{"formula": "CaMoO4", "sg": "I4_1/amd", "case": "Va_Mo^{0}, supercell size: 48 atoms", "xc": "PBEsol", "net spin magnetisation per cell [μ_B]": 6, "maximum local spin moment [μ_B]": 1.364}
{"formula": "scheelite-type CsTcO4", "sg": "I41/a", "xc": "HSE06", "calculated band-gap energy [eV]": 5.31}